formula  symmetry  theory  result  observed
ordered Sc0.5Al0.5N  #26  r2SCAN + SOC  valence-band spin splitting Δ_v 0.00 meV; CB spin splitting 0.00 meV  -
copper chromium zirconium sulfide CuCrZrS4  #8  r²SCAN  formation energy per atom -1.19 eV/atom  -
AlNb4Te8  R3m  r2SCAN+rVV10  n-type DOS effective mass 1.6 mₑ; N_C (300 K) 5.1e+19 per cm³; separation between the lowest conduction band and the next one of the same spin 0.23 eV; energy distance to the bottom of the conduction band of opposite spin 0.16 eV; valence-band hole effective mass 3.6 mₑ; hole density-of-states effective mass 4.5 mₑ  -
Ba2IrPdZn6  Fm-3m  r²SCAN  volumetric mass density 6.91 g/cm3  -
C9H13ClO4  P21  r2SCAN+rVV10  atomic volume 9.1 Å³ per atom  -
TmCrTeO6  #163  r2SCAN+U  V_zz at the O nucleus 9.78 ×10²¹ V/m²; oxygen electric field gradient (EFG) asymmetry parameter 0.76; magnitude of the O quadrupole coupling constant 6.05 MHz; highest NQR transition frequency for O 1.67 MHz  -
Ca3Pt2Ag intermetallic  #65  r²SCAN  ω_p 4.83 eV; Fermi-surface rms average of v_F 8.52 ×10⁵ m/s; ρλ 18.8 ×10⁻¹⁶ Ω m²; lowest free-carrier plasma energy 4.52 eV; maximum plasma frequency 5.05 eV; ρλ along the most favorable axis 16.5 ×10⁻¹⁶ Ω m²  -
BaAu2SiSeS3  P1  r2SCAN+rVV10  C44 9.5 GPa; C55 16.3 GPa; C66 16.2 GPa; C14 6.5 GPa; C15 -0.1 GPa; C16 0.8 GPa  -
K2NaVI6  R-3  r2SCAN+U+rVV10  width of the fully spin-polarized energy window below the VBM 0.04 eV; E_CBM(opposite spin) − E_CBM 1.29 eV  -
MnPd5  P-62m  r²SCAN  magnetization M 0.93 μ_B/atom  -
strontium palladium phosphide SrPd3P2  #12  r²SCAN  ε″ (interband, 3 eV) 7.9; ε″ (interband, 5 eV) 5.8  -
Ba2Au4InGa3  P-4m2  r²SCAN  volumetric mass density 9.73 g/cm3  -
CaZnGa intermetallic  #194  r²SCAN  density of states at the Fermi level 0.41 per eV per atom  -
K6Hg2O  Fm-3m  r²SCAN  wavelength at the reflectance minimum 420 nm; reflectivity at the bottom of the spectral dip 8 %  -
silver gold selenide AgAuSe  #12  r²SCAN  4d-projected local density of states at the Fermi level per eV per silver atom 0.021; 5d-projected local density of states at the Fermi level per eV per gold atom 0.022; 4p-projected local density of states at the Fermi level per eV per selenium atom 0.10  -
titanium vanadium nitride Ti4VN5  #12  r²SCAN  3d-projected electron count per Ti site in the occupied bands 2.4; mean energy of the filled titanium 3d states measured from the Fermi level -4.24 eV; 3d-projected electron count per V site in the occupied bands 3.5; mean energy of the filled vanadium 3d states measured from the Fermi level -2.92 eV; 2p-projected electron count per N site in the occupied bands 4.2; mean energy of the filled nitrogen 2p states measured from the Fermi level -5.54 eV  -
Ba2Ag3AuZn4 intermetallic  #115  r²SCAN  calculated band gap in the presence of spin-orbit coupling 0.00 eV  -
ScPdCuSi2  I-4m2  r²SCAN  reflectivity (450 nm) 46 %; reflectivity (550 nm) 47 %; reflectivity (633 nm) 48 %; reflectivity (650 nm) 48 %  -
hafnium palladium arsenide HfPdAs  #189  r²SCAN  bare Drude plasma energy 2.73 eV; minimum unscreened plasma energy over polarizations 2.48 eV; ħω of the lowest plasmon 18.99 eV; solar absorptivity of the opaque material 50 %; T_vis of a 10 nm film 28 %; width of the hyperbolic region 0.00 eV  -
magnesium cadmium neptunium oxide MgCd2NpO6  #14  r2SCAN+U  width of the fully spin-polarized energy window below the VBM 0.02 eV; E_CBM(opposite spin) − E_CBM 0.08 eV  -
Y4ScCu5 intermetallic  #123  r²SCAN  4d-projected local density of states at the Fermi level per eV per yttrium atom 0.70; 3d-projected local density of states at the Fermi level per eV per scandium atom 0.76; 3d-projected local density of states at the Fermi level per eV per copper atom 0.093  -
CaCu2S2  Pnma  r²SCAN  3d-projected electron count per Cu site in the occupied bands 9.8; copper 3d band centre (filled states only, valence band top at zero) -2.61 eV; 3p-projected electron count per S site in the occupied bands 5.2; sulfur 3p band centre (filled states only, valence band top at zero) -4.35 eV  -
lithium molybdenum oxide LiMoO2  #12  r2SCAN+U  C46 -10.6 GPa  -
hafnium zinc nitride Hf3Zn3N  #227  r²SCAN  400–700 nm absorption cross section per volume of a sphere in water in the small-particle limit 18 μm²/μm³; 700–1350 nm absorption cross section per volume of a sphere in water in the small-particle limit 5.7 μm²/μm³  -
V2RhPt intermetallic  #123  r²SCAN  ε″ (interband, 3 eV) 22; ε″ (interband, 5 eV) 9.0  -
Cs2NpS2Cl2  #139  r2SCAN+rVV10 shifted to the HSE06 gap  refractive index for 589 nm light polarised normal to the c axis 2.13; refractive index at 589 nm for light polarized along c 1.89  -
Y4Si3S12  #161  r²SCAN  calculated E_g (direct) 2.48 eV  band gap = 2.5 eV (trigonal)
Ca5Si2Te2  #64  r2SCAN+rVV10 shifted to the HSE06 gap  long-wavelength limit of the optical refractive index n_∞ 3.06; ε_inf 9.37; real refractive index (589 nm) 3.80; long-wavelength birefringence 0.130; birefringence at a wavelength of 589 nm 0.232; E_onset (direct absorption, α = 1/μm) 1.63 eV  -
Ba2CoTeO6  C2/m  r2SCAN+U  m_e* 0.47 mₑ  -
Li4FeSbO6  C2  HSE06  calculated electronic band gap 3.82 eV  -
MgMnNiRh intermetallic  #216  r²SCAN  minimum magnesium–nickel bond distance d_min 2.61 Å; minimum manganese–nickel bond distance d_min 2.61 Å; minimum manganese–rhodium bond distance d_min 2.61 Å  -
U2O(PO4)2  Cmce  r2SCAN+U  effective electron mass in the b direction 18 mₑ; electron effective mass along a 28 mₑ  -